First-principles data

When GaVC2 (space group P3m1, No. 156) (-2.25% uniaxial strain along [0001]) is calculated with DFT-PBE, the mean transverse normal strain is 0.525 %.
We ran rev-vdW-DF2 on trigonal MoWSSe$_{3}$ (space group P3m1) (-3% uniaxial strain along [0001]) and found that its mean transverse normal strain is 0.192 %.